Computed values

compound & space group & functional & atomic volume [Å^3/atom] \\
\hline
rhombohedral BaSr$_4$O$_5$ & R$\bar{3}$m, rhombohedral & r²SCAN+U & 17.9 \\
trigonal GeSiO$_4$ & P3$_1$21, trigonal & r²SCAN & 13.1 \\